- VNbC2 (space group C2/m): GGA-PBEsol formation energy -0.54 eV per atom